Computed values

ordered Ge₀.₅Si₀.₅O₂ in #82 was studied in r2SCAN meta-GGA, where its total magnetic moment per atom equals 0.00 Bohr magnetons per atom.
Within r2SCAN+rVV10, Ce2CdSb4 in P-4m2 is found to have a total magnetic moment per atom of 0.00 Bohr magnetons per atom.
Within r2SCAN meta-GGA, GdIrAl2 in Cmcm is found to have a total magnetic moment per atom of 1.88 Bohr magnetons per atom.
Within r2SCAN meta-GGA, BrGd₃O₈Si₂ in #62 is found to have a total magnetic moment per atom of 0.00 Bohr magnetons per atom.
Ba₄LiMo₂N₇ in #13 was studied in r2SCAN meta-GGA, where its total magnetic moment per atom equals 0.00 Bohr magnetons per atom.
Within r2SCAN meta-GGA, W15IrC16 in Fmm2 is found to have a total magnetic moment per atom of 0.00 Bohr magnetons per atom.
Within r2SCAN+rVV10, Rb3(SeH)Se in P21/c is found to have a total magnetic moment per atom of 0.00 Bohr magnetons per atom.
Within GGA-PBEsol, In₂LaNi₂ in #12 is found to have a total magnetic moment per atom of 0.00 Bohr magnetons per atom.